{"compound": "monoclinic Ta2WCN2", "space_group": "Pm", "method": "MACE-MPA-0 (machine-learned potential)", "remark": "doubtful: it relaxed to a cell whose proportions differ from the given one's by over 8%", "E_form [eV per atom]": -0.54}
{"compound": "SnO2", "space_group": "P6222", "measured": "SnO2 (rutile, P42/mnm): formation enthalpy -138.8 kcal/mol", "method": "DFT (r2SCAN)", "E_form [eV per atom]": -1.36}
{"compound": "trigonal Ru3Ir2Co", "space_group": "P-3m1", "method": "DFT (r2SCAN)", "remark": "doubtful: it includes the strain energy of another functional's geometry", "E_form [eV per atom]": 0.09}
{"compound": "trigonal ZrMoN2", "space_group": "P-3m1", "method": "SevenNet-l3i5 (machine-learned potential)", "E_form [eV per atom]": -0.81}
{"compound": "hexagonal GaVC2", "space_group": "P63mc", "method": "DFT-PBE", "remark": "doubtful", "E_form [eV per atom]": 0.42}
{"compound": "orthorhombic PbSi2CGe2", "space_group": "Imm2", "method": "DFT (r2SCAN)", "E_form [eV per atom]": 0.28}
{"compound": "cubic Ag4CrF7", "space_group": "F-43m", "method": "PBE+U", "E_form [eV per atom]": -1.80}
{"compound": "trigonal InGaAlP3", "space_group": "P3m1", "method": "DFT (LDA)", "remark": "doubtful: it includes the strain energy of another functional's geometry", "E_form [eV per atom]": -0.38}